At the r²SCAN level, PdGd2BaO5 (space group P4/mbm) shows a hole effective mass in the ab plane of 3.6 m₀ and a hole effective mass along the c axis of 2.6 m₀. At the r2SCAN+rVV10 level, Tl3P11 (space group Cm) shows an effective mass of holes at 3° to the a-axis of 0.47 m₀, a m_h at 3° to the (001) plane normal of 1.1 m₀ and a hole effective mass along the b axis of 1.6 m₀.